Computed values

Within r2SCAN, Ge on Si's site next to interstitial H in alpha-quartz SiO2 (P3221) (charge +1) (remark: such values missed their lab check; the frozen core may make Si's shifts 10 to 20% too large) is found to have an initial-state chemical shift of the silicon 2p binding energy for one atom 2.6 Å from the centre of the defect, referenced to the perfect lattice of 1.63 eV, an initial-state chemical shift of the silicon 2p binding energy for one atom 3.1 Å from the centre of the defect, referenced to the perfect lattice of 0.83 eV, an initial-state chemical shift of the silicon 2p binding energy for one atom 3.4 Å from the centre of the defect, referenced to the perfect lattice of 0.84 eV, an initial-state contribution to the Si 2p XPS binding-energy shift from the pristine crystal, averaged over 2 atoms 3.8 Å from the defect centre of 0.92 eV and an initial-state chemical shift of the silicon 2p binding energy for one atom 3.9 Å from the centre of the defect, referenced to the perfect lattice of 0.83 eV.
Within r2SCAN, Al on Si's site next to Au on Si's site in diamond cubic Si (Fd-3m) (charge -2) (remark: such values missed their lab check; one k-point can split like atoms by about 0.3 eV; the frozen core may make Si's shifts 10 to 20% too large) is found to have an initial-state contribution to the Si 2p XPS binding-energy shift from the pristine crystal, averaged over 2 atoms 2.8 Å from the defect centre of -1.00 eV, an initial-state chemical shift of the silicon 2p binding energy for one atom 2.9 Å from the centre of the defect, referenced to the perfect lattice of -1.04 eV, an initial-state contribution to the Si 2p XPS binding-energy shift from the pristine crystal, averaged over 3 atoms 3.1 Å from the defect centre of -0.97 eV, an initial-state contribution to the Si 2p XPS binding-energy shift from the pristine crystal, averaged over 2 atoms 4.0 Å from the defect centre of -0.68 eV, an initial-state contribution to the Si 2p XPS binding-energy shift from the pristine crystal, averaged over 5 atoms 4.1 Å from the defect centre of -0.57 eV and an initial-state contribution to the Si 2p XPS binding-energy shift from the pristine crystal, averaged over 3 atoms 4.6 Å from the defect centre of -0.48 eV.
Within r2SCAN, P on C's site next to interstitial H in 4H-SiC (P63mc) (4H polytype, charge 0, on the C site with 4 Si at 1.89 Å) (remark: such values missed their lab check; the frozen core may make Si's shifts 10 to 20% too large) is found to have an initial-state chemical shift of the silicon 2p binding energy for one atom 0.3 Å from the centre of the defect, referenced to the perfect lattice of -0.41 eV, an initial-state contribution to the Si 2p XPS binding-energy shift from the pristine crystal, averaged over 2 atoms 3.0 Å from the defect centre of -0.12 eV, an initial-state chemical shift of the silicon 2p binding energy for one atom 3.1 Å from the centre of the defect, referenced to the perfect lattice of -0.04 eV, an initial-state contribution to the Si 2p XPS binding-energy shift from the pristine crystal, averaged over 2 atoms 3.3 Å from the defect centre of 0.03 eV, an initial-state chemical shift of the silicon 2p binding energy for one atom 3.4 Å from the centre of the defect, referenced to the perfect lattice of 0.07 eV and an initial-state chemical shift of the silicon 2p binding energy for one atom 4.3 Å from the centre of the defect, referenced to the perfect lattice of -0.04 eV.
The Au_i defect in β-Si3N4 (P6_3/m) (net charge -1 e) was studied in r2SCAN (remark: such values missed their lab check; the frozen core may make Si's shifts 10 to 20% too large), where its initial-state contribution to the Si 2p XPS binding-energy shift from the pristine crystal, averaged over 3 atoms 2.6 Å from the defect centre equals -0.30 eV, its initial-state contribution to the Si 2p XPS binding-energy shift from the pristine crystal, averaged over 3 atoms 3.1 Å from the defect centre equals -0.35 eV and its initial-state chemical shift of the silicon 2p binding energy for one atom 4.0 Å from the centre of the defect, referenced to the perfect lattice equals -0.38 eV.